ZrPd₁₄Au (space group P4/mmm), Oᵢ⁰ defect, 32-atom host supercell by HISS → DOS within ~0.4 eV of EF 0.655 states/eV per atom
Sr₂AuN (110) (space group P2₁/m), 8.9 Å thick layer by HISS → conduction band minimum below the vacuum level 1.8 eV
Pb₃SnO (space group Pm3̄m) by DFT-r2SCAN → atomic volume 26 Å³/atom
Ca₂MnBr₆ (space group P3̄1m) by PBEsol+SOC → highest spin moment of any atom 4.411 Bohr magnetons, maximum absolute local orbital moment 0.010 Bohr magnetons
HfTi₄C₂N₃ (space group C2/m) by HISS → DOS within ~0.4 eV of EF 0.244 states/eV per atom
Al₅NP₄ (space group I4̄) by GW (G0W0 from r²SCAN) → calculated largest gap near EF 2.378 eV, calculated gap between the highest occupied and lowest unoccupied levels 2.378 eV
LiCa₅Zn₅Sn (space group Imm2) by DFT-PBEsol → E_form -0.3 eV atom⁻¹
Co₁₂CuPd₃ (space group P6̄m2) by PET-OMat-S (machine-learned potential) → Debye temperature from elastic wave velocities 418.7 K
ZrIr2In (space group I4/mmm), (100) surface, 4.3 Å film by r²SCAN+D3(BJ)-ATM → work function φ 4.1 eV
TaCo₄Al₅ (space group P4/mmm) by r²SCAN-L (remark: doubtful: it includes the strain energy of another functional's geometry) → E_form -0.5 eV atom⁻¹
MgLaAg (space group P6̄2m), Ni_Ag defect (6-fold site), substituted fraction x = 1/9 by DFT-PBEsol → DOS within ~0.4 eV of EF 0.973 states/eV per atom
Y8Co3IrPd2 (space group Pm) by HISS → DOS within ~0.4 eV of EF 0.413 states/eV per atom, E_mix (ref. Y₄Ir₂Pd and Y₄Co₂Pd, both R3̄m) 2.071 meV per atom